First-principles data

cubic InPd2Zn (Fm-3m), neutral Pd vacancy defect, 32-atom cell, μi = μi(pure element) by PET-OMAD-S (machine-learned potential) -> ΔEf 1.01 eV
tetragonal CMgRuSc2 (P4/mmm), neutral Mg vacancy defect, 30-atom cell, μi = μi(pure element) by DFT-HSE06 (remark: doubtful: it includes the strain energy of another functional's geometry) -> ΔEf 1.43 eV